DFT results

According to r2SCAN+rVV10 shifted to the HSE06 gap, Na2ZrCl6 [R-3] has a static refractive index n(0) of 1.77, an electronic part of the relative permittivity (εel) of 3.12, a real part of the complex refractive index at 589 nm of 1.81, an optical anisotropy Δn in the long-wavelength limit of 0.013, a birefringence value (Δn) at λ = 589 nm of 0.012 and a constringence of 27.
According to r2SCAN+rVV10, tetragonal SrAgTe₂ [I4/mmm] has a width of the hyperbolic region of 1.48 eV and an average interband dielectric loss factor ε″ over the 800–2500 nm band of 2.8.
According to r2SCAN+rVV10, monoclinic RbAuBr₃ [C2/m] has a mean Bader basin volume V_Bader of Rb of 30.1 Å³, a mean Bader basin volume V_Bader of Au of 22.0 Å³ and a mean Bader basin volume V_Bader of Br of 36.3 Å³.
According to r2SCAN+rVV10, RbCdInBr6 [P312] has an electron band mass of 0.62 mₑ.
At the r2SCAN + spin-orbit coupling level, CsInF4·2H2O [C2/c] shows a spin splitting of the valence band of 0.00 meV, a valence-band linear Rashba/Dresselhaus spin-splitting coefficient of 0.00 eV Å, a conduction band spin-splitting energy of 0.00 meV and a linear spin-splitting coefficient of the conduction band of 0.00 eV Å.
According to HSE06 hybrid DFT, trigonal KNaPaF₆ [P3̄] has a computed band gap of 3.42 eV.
At the r2SCAN+rVV10 level, orthorhombic Y₅Fe₂Te₂ [Cmcm] shows an average QTAIM charge of Y of 1.31 e, an average QTAIM charge of Fe of -1.67 e and an average QTAIM charge of Te of -1.60 e.
At the r2SCAN meta-GGA level, TbTmCF2 [P3m1] shows a formation energy per atom of -2.75 eV atom⁻¹.
According to r2SCAN+rVV10, tetragonal K₄AsBr [I4₁/amd] has a mh (∥ ab) of 7.0 mₑ and a mh* along c of 1.4 mₑ.
According to r2SCAN+rVV10, InTeSe3 [P21/m] has an average QTAIM charge of In of 1.21 e, an average QTAIM charge of Te of 0.67 e and an average QTAIM charge of Se of -0.62 e.
According to r2SCAN+U, Ca3MgFe2(CO3)6 [P-1] has an elastic constant C24 of 18.4 GPa, an elastic constant C25 of 11.5 GPa, an elastic constant C26 of 4.5 GPa, an elastic constant C34 of -0.4 GPa, an elastic constant C35 of 1.4 GPa and an elastic constant C36 of -0.6 GPa.
According to r2SCAN meta-GGA, tetragonal Na₂AuO₂ [I4/mmm] has a net magnetization of 0.16 T and a spin polarization of the density of states at the Fermi level of -91 %.